zircon-type hafnium orthosilicate, Hf-site Zn, spin state with total moment 2 μB for defect charge +2 and 1 μB for defect charge +1 by HISS (remark: the same atoms are lower as another defect; such barriers missed their lab check, and real ones can be far lower) => height of the crossing point above the initial-state minimum in the configuration coordinate diagram, hole capture at q = +1 0.12 eV
amorphous Zn<sub>2</sub>SiO<sub>4</sub> network, reaction Zn-O + H2 → Zn-H + H-O of one molecule with one Zn-O bond, at one 2.01 Å Zn–O bond chosen for a low-energy product, with the attacked Zn bonded to 5 O and the leaving O bonded to 1 Si and 2 Zn at 95° and 140° to the bond by PBE0-D3(BJ) on r2SCAN+rVV10 geometries (remark: barely checked against measurements; a learned potential made the glass; other bonds change too; probably about 0.2 eV too low, to judge by coupled cluster on molecules; the search is unsure in glasses with a metal; reducing the cations instead may be far more favourable) => barrier height ΔE‡ relative to the infinitely separated molecule and glass 0.99 eV, energy barrier relative to the most stable pre-reaction complex at the bond 1.12 eV
H<sub>2</sub>* dissociation to 2 H* on C<sub>6</sub>H<sub>6</sub>/Mo(321) at a coverage of 1.8 C<sub>6</sub>H<sub>6</sub>/nm², cell cross-section 1.67 nm^2 by optB88-vdW//rev-vdW-DF2 (remark: the same calculation in rev-vdW-DF2 missed its lab check on clean surfaces' barriers; it may split as it lands) => barrier height from the adsorbed reactant to the transition state 0.03 eV
atomic chlorine adsorbed on rhodium (100) by optB88-vdW//rev-vdW-DF2 (remark: the same calculation in rev-vdW-DF2 missed its lab check on binding energies) => free energy of adsorption with harmonic vibrational contributions at 200 °C and 10 Pa -2.75 eV, free energy of adsorption with harmonic vibrational contributions at 300 °C and 10 Pa -2.55 eV, free energy of adsorption with harmonic vibrational contributions at 400 °C and 10 Pa -2.34 eV
gallium(III) phosphide (space group F-43m), copper on the gallium sublattice at the Ga-core Lomer dislocation, Burgers vector 1/2⟨110⟩, line along ⟨110⟩, glide plane (001), core structure: 5/7 ring, one defect per 15.4 Å of line by DFT-r2SCAN (remark: not checked against measurements; includes the potential of a charged line, which depends on the cell; the crystal between the cell's cores is strongly sheared) => +1/-1 charge-state transition energy at the dislocation core, referenced to the bulk valence band edge 0.57 eV, -1/-2 charge-state transition energy at the dislocation core, referenced to the bulk valence band edge 0.93 eV
the reaction SiH3N(CH3)2* → N(CH3)2* + SiH3* on Si-terminated NbSi2(10-12) precovered with 7.8 CH3 per nm², 1.53 nm² cell by r2SCAN+rVV10//rev-vdW-DF2 (remark: the same calculation in rev-vdW-DF2 missed its lab check on clean surfaces' barriers; the saddle has no imaginary mode on a rigid slab; the surface itself rearranges; the layer rearranges into a higher form than its reference, and a lower one may exist; may include a further rebuilding of the surface; it binds differently on the clean surface) => ΔΔE_TS (covered − clean, each vs. gas phase) 2.59 eV
third transition state in the aqueous oxidation of the Si-Ge bond of SiF3-Ge(SiH3)3 (a cluster model of SiGe) by peracetic acid, 3 further explicit waters, etchant at 1 mol/L, multistep oxidation; at this point: Ge-O forms, Si-Ge breaks and O-O breaks by ωB97M-V/SMD//B3LYP-D4 => Wiberg bond index of the Si–Ge bond to the leaving group 0.66, IAO-derived charge of the silicon center 1.72 e, IAO atomic charge on the departing Ge atom -0.36 e
α-cristobalite SiO2(101) with 4.9 single silanols per nm², reaction O-V(NMe2)3* → O-V(NMe2)(NMeCH2)* + HNMe2 (hydrogen transfer between ligands; following O-H* + V(NMe2)4 → O-V(NMe2)3* + HNMe2; the grafted V is bonded to one O of the surface), 1.63 nm² cell by r2SCAN+rVV10 (remark: not checked against measurements; the initial surface has a lower form; the reference surface isn't in its lowest form) => reaction energy with products at infinite separation 1.44 eV, energy change of reaction up to the adsorbed products 0.48 eV
bare buckled-dimer Si(100)-p(2×2) surface, band of the antisymmetric N-C stretch of CH3 bonded to N (mixed with the bend of CH bonded to two C and Hf; rock of CH3 bonded to N; the 3rd highest in wavenumber of 3 such; one mode per cell) at the reacting site after the step HfCp(NMe2)3 → Hf(C5H5)(NMe2)2* + NMe2*, supercell cross-section 1.2 nm² by r2SCAN+rVV10 (remark: the product may have lower forms) => ⟨d⟩ of the stretching bonds 1.481 angstrom, Cartesian IFC between the bonded atoms in the bond direction 16.8 eV/Å², contribution of the assigned motion to the band 40 %
tetracation [Ru(NH<sub>3</sub>)<sub>5</sub>(H<sub>2</sub>O)<sub>2</sub>]⁴⁺ in an aqueous medium, singlet, capped trigonal prismatic by B3LYP-D4/C-PCM with no outer waters => largest harmonic vibrational wave number ν̃ 3776 cm^-1
a-InZnO (In:Zn = 1:3), Zn atom (neighbours O at 1.84, 1.84 and 1.89 Å; nearest metal Zn at 2.90 Å; 2.14 Å from the defect) at an O vacancy (charge +2; the missing O was bonded to 2 In and 2 Zn; nearest metals Zn at 2.1 Å, Zn at 2.5 Å, In at 2.5 Å, Zn at 2.9 Å and In at 2.9 Å) by HSE06 ΔSCF on r2SCAN geometries (remark: not checked against measurements; a learned potential made the glass; includes a lasting rearrangement of the glass; without the cell's charged background, about 0.2 eV higher per unit of positive charge) => Zn 2p core-level shift (CLS) from the mean Zn binding energy in the pristine film 0.75 eV
germanium (space group Fd-3m), ordered substitutional alloy with In occupying 1/16 of the Ge sites, electrically neutral F-43m cell of Ge<sub>15</sub>In, tensile test along [111], fully relaxed apart from the imposed strain by RPBE (remark: not checked against measurements; earlier instabilities weren't tested) => tensile σ<sub>ideal</sub> (first true-stress peak) 9.42 GPa, engineering strain corresponding to the ideal tensile strength 16.2 %, relative change in theoretical tensile strength σ<sub>th</sub> vs. the pure host -13.6 %
amorphous InGaZnO4 with 6.9 OH per nm², band of the Si-O stretch of OH bonded to Si (mixed with the Si-O stretch of O bonded to Ga and Si; one mode per cell) at the reacting site after the step O-Si(SiCl3)Cl2* + H2O → O-Si(SiCl3)Cl(OH)* + HCl (earlier: Si2Cl6 binds at O-H and loses Cl as HCl; SiCl3 = trichlorosilyl), 1.2 nm² cell by DFT-PBEsol (remark: such values missed their lab check in r2SCAN+rVV10; one small patch, and a learned potential made the glass; another conformer than in r2SCAN+rVV10; the product may have lower forms) => wave number (harmonic) 923 cm^-1
an As vacancy with added O near the interface of Al2O3 on As-terminated In0.5Ga0.5As(001), 1.1 Å into the In0.5Ga0.5As from interface 1, the upper As-terminated (001) face of In0.5Ga0.5As against Al2O3 by DFT-HSE06 (remark: one site in one model; shallow levels aren't counted; includes a wider rearrangement of the stack) => most stable defect charge state with the Fermi energy at the valence-band maximum of In<sub>0.5</sub>Ga<sub>0.5</sub>As 1 e, equilibrium charge state with E<sub>F</sub> at the conduction band edge of In<sub>0.5</sub>Ga<sub>0.5</sub>As -1 e
Σ5 (210)[001] symmetric tilt GB in CsCl-type NiAl with Mn on Al sites, with 5.45 solute atoms per square nanometre by PBEsol + Landauer transport (remark: the same calculation in r2SCAN missed its lab check on pure metals' clean boundaries; what a magnetic solute adds depends strongly on the functional; may not be converged) => impurity-induced excess boundary resistance (resistance × area) 0.246 fΩ m², areal resistance 1.03 fΩ m², average reflection probability R 51.3 %, Landauer–Büttiker conductance per unit area 0.4982 ×10¹⁵ S/m²
a-GaZnO (Ga:Zn = 1:2), O atom (neighbours Ga at 1.95 Å (which has 3 O), Zn at 1.97 Å (4 O), Zn at 1.99 Å (4 O), Zn at 2.03 Å (3 O); 2.3 Å from the defect) at an O vacancy with one H 2.1 Å away (charge 0; as H on metal; the missing O was bonded to 1 Ga and 3 Zn; the metals nearest to the vacant site are Ga at 1.7 Å, Zn at 2.1 Å, Zn at 2.4 Å, Zn at 2.4 Å and Zn at 3.3 Å) by DFT-r2SCAN (remark: not checked against measurements; a learned potential made the glass; it may ionize in a larger cell; this form is never the stable one in HSE06) => ¹⁷O isotropic hyperfine coupling constant -99.0 MHz, smallest-magnitude principal component of the oxygen-17 hyperfine interaction -90.0 MHz, principal ¹⁷O HFCC (middle in magnitude) -90.0 MHz, ¹⁷O HFC tensor principal value of greatest magnitude -118 MHz
gaseous Ru(allyl)(cod), name: (allyl)(1,5-cyclooctadiene)ruthenium by G0W0@ωB97X-D3(BJ)//ωB97X-D3(BJ) (remark: not checked against measurements) => IE of occupied level 1, numbered from the top with degenerate levels merged 6.8 eV, IE of occupied level 2, numbered from the top with degenerate levels merged 7.3 eV, IE of occupied level 3, numbered from the top with degenerate levels merged 7.4 eV, IE of occupied level 4, numbered from the top with degenerate levels merged 7.7 eV, IE of occupied level 5, numbered from the top with degenerate levels merged 7.8 eV, IE of occupied level 6, numbered from the top with degenerate levels merged 8.0 eV
the gas-phase ligand exchange Ni(CH2CHCH2)2 + GeH4 → NiH(CH2CHCH2) + GeH3CH2CHCH2 by ωB97X-D3(BJ) => ΔS<sub>rxn</sub> at 298 K and 1 bar 64.5 J/(mol K), ΔZPE of reaction -0.8 kJ/mol
tetragonal P4mm PbZr<sub>0.5</sub>Ti<sub>0.5</sub>O<sub>3</sub>(001) slab between two TiN(001) contacts held at the same potential, 16 cation planes thick, ending in (Zr,Ti)O2 below and PbO above, ordered alloy, rock-salt TiN strained to fit the film, abrupt single-domain model by TASK on r2SCAN+rVV10 geometries (remark: not checked against measurements; the electrode is strained by up to 5.5%; sensitive to spin; carriers spilled into the film in r2SCAN+rVV10, so barriers and fields reflect a pinned band edge, not the interface; electrons in the film probably pin an interface's barrier; such voltages were far off in lab checks, mostly with the wrong sign) => built-in potential difference at zero D field (electron SBH, top minus bottom) 0.16 V
hydroxylated α-Al<sub>2</sub>O<sub>3</sub>(0001) termination with 15.3 μ-OH/nm², C atom (in C4H10AlO2; bonded to 3 H and C; one of 2 alike) of the adsorbed product of the step O-AlMe(OiPr)* + H2O2 → O-Al(OMe)(OiPr)* + H2O (earlier: AlMe2(OiPr) monomer binds at O-H and loses Me as CH4), adsorption density 0.73 nm⁻² by HSE06 ΔSCF on r2SCAN+rVV10 geometries (remark: not checked against measurements; the product may have lower forms) => C 1s binding energy shift relative to C bonded to 3 H and C in gas-phase AlMe2(OiPr) -1.41 eV
gas-phase reaction Hf(CH3O)3Cp + Si(OH)(CH3)(OSiH3)2 → Hf(OSi(CH3)(OSiH3)2)(CH3O)2Cp + CH3OH, second reactant: a molecular model of a silanol beside a methyl; surface modeled: a low-k organosilicate by ωB97X-D3(BJ) => ΔS<sub>rxn</sub> at 298 K and 1 bar -55.9 J/(mol K)
silicon carbide (space group P6<sub>3</sub>mc), Li interstitial at the C core of the vacancy-type Frank partial, 4H polytype, b = 1/4[0001], line direction ⟨11-20⟩, fault plane (0001), lowest-energy core found, one defect every 12.3 Å along the line by HSE06 on r2SCAN geometries (remark: the same calculation in r2SCAN missed its lab check in Si) => dislocation binding energy with the Fermi level at the middle of the band gap, positive if attractive, defect charge +1 in the bulk and 0 at the dislocation core 1.40 eV, binding energy to the dislocation in charge state +1 (positive = attractive) 1.04 eV
Tc-doped 2H-WS<sub>2</sub> (P63/mmc) with 4.17% of W sites substituted (7.7×10²⁰ cm⁻³), bulk layered host, neutral dopants in periodic supercell geometry, lattice held at undoped r2SCAN+rVV10 values, site sym. mm2, w/o SOC by r2SCAN on r2SCAN+rVV10 geometries (remark: not checked against measurements; another form is close in energy, and other methods may prefer it) => average energy of the lowest minority-spin Tc d-like level in the conduction band referenced to the VBM 1.39 eV, E<sub>d</sub>,min − E<sub>V</sub> for the lowest minority-spin Tc d level in the conduction band 1.04 eV, upper edge of the lowest minority-spin Tc d band in the conduction band, above the VBM 1.58 eV, filling of the lowest minority-spin technetium d level in the conduction band 0.0 %, share on Tc of the lowest minority-spin Tc d level in the conduction band 32 %
amorphous In-Ga-Zn oxide (In:Ga:Zn = 1:2:1), O atom (bonded to 1 In, 1 Ga and 1 Zn; 2.72 Å from the defect) at interstitial H (charge -1; as H on metal; nearest metals Ga at 1.6 Å, Zn at 2.2 Å, Zn at 2.6 Å, Ga at 3.1 Å and Ga at 3.2 Å) by DFT-r2SCAN (remark: such values missed their lab check; a learned potential made the glass; usually not the lowest form at this charge; includes a lasting rearrangement of the glass) => C_Q (e²qQ/h) of ¹⁷O 5.48 MHz, η<sub>Q</sub> 0.31
monoclinic gallia, pair made of a Ga interstitial and Ga-site Mg, most stable geometry for each charge state by DFT-HSE06 (remark: a charge isn't stable at this strain; not checked against measurements) => change in defect formation energy at +2% biaxial strain in the (001) plane for charge state 0 -248 meV
hydroxylated wurtzite ZnO(0001) (5.6 bridging OH/nm²), I atom (bonded to Si) of intact adsorbed SiH2I2, adsorption density 0.92 nm⁻² by HSE06 ΔSCF on r2SCAN+rVV10 geometries (remark: not checked against measurements; the slab has an unscreened polarization field; at best metastable, as a reacted form is lower; a bond of the surface opens) => I 3d5/2 XPS chemical shift referenced to the I atom bonded to Si in the free SiH<sub>2</sub>I<sub>2</sub> molecule -3.34 eV
rutile GeO2 (space group P42/mnm), As on Ge's site next to a vacancy of Ge, charge -2, spin 1/2, about C1 symmetry, nucleus: O with 2 Ge at 1.77 Å, 2.79 Å from the atom with the most spin by DFT-HSE06 (remark: the sign means little, as η is near 1) => ¹⁷O quadrupolar coupling constant C<sub>Q</sub> -6.96 MHz, quadrupolar asymmetry parameter η<sub>Q</sub> 0.91
Si0.5Ge0.5(100)-(2×1), with one Cl on each dimer atom, etch step (*Ge)GeCl3 → *GeCl + GeCl2(g) (GeCl2 leaving; once the site has reacted with 2 HCl), at the Ge that starts bonded to Cl at 2.15, Cl at 2.15, Cl at 2.16 and Ge at 2.49 Å, whose 2.15 Å bond breaks, whose 2.49 Å bond breaks, 1.22 nm² cell by HSE06-D3(BJ)//r2SCAN+rVV10 (remark: includes the strain of a crowded layer; its k-points omit Γ, so the gap may be too wide; may include the relief of strain in an etched pit; one random arrangement of the alloy) => computed band gap E<sub>g</sub> of the thin slab after reaction (surface states included, any gas-phase product removed) 2.10 eV, vacuum-aligned highest occupied level of the product slab, free of gaseous products -6.62 eV, lowest unoccupied orbital energy ε<sub>LUMO</sub> of the slab relative to E<sub>vac</sub> (post-step, any volatile product removed) -4.52 eV
single Co adatom on Ru(1 ML, pseudomorphic)/Ir(111) by RPBE (remark: the same calculation in r2SCAN+rVV10 missed its lab check on metal adatoms; the added element's arrangement is assumed) => E<sub>ad</sub>, free-atom reference (negative for exothermic adsorption) -3.820 eV
elementary step Si<sub>3</sub>H<sub>8</sub>* → SiH<sub>3</sub>SiH<sub>2</sub>* + SiH<sub>3</sub>* over the Si termination of NiSi<sub>2</sub>(111) in the presence of preadsorbed chlorine (8.7 atoms/nm²), cell cross-section 1.15 nm^2 by rev-vdW-DF2 (remark: this method missed its lab check on clean surfaces' barriers; the surface itself rearranges; no saddle, and the path may rise further) => ΔE<sub>max</sub> of the proposed path vs. adsorbed reactant 2.78 eV, highest energy on the proposed pathway, relative to the vapor-phase reactant 2.41 eV
monoclinic zirconium oxide (space group P2<sub>1</sub>/c), pair made of an O vacancy and Zr-site Mg, charge +1, spin 1/2, on the O site with 3 Zr at a mean 2.09 Å, about C1 symmetry, nucleus: Mg with 6 O at 2.06 to 2.19 Å, part of the defect, 2.19 Å from the atom with the most spin by r2SCAN on HSE06 geometries (remark: this charge is never the stable one) => ²⁵Mg nuclear quadrupole coupling constant -8.14 MHz, local spin population from Voronoi analysis -0.003 electrons
a-InZnO (In:Zn = 2:1), O atom (bonded to 1 In and 2 Zn at 1.90 to 2.19 Å), quenched sample no. 7, free of defects by DFT-r2SCAN (remark: such values missed their lab check; a learned potential made the glass) => C_Q (e²qQ/h) of ¹⁷O -2.05 MHz, η<sub>Q</sub> 0.46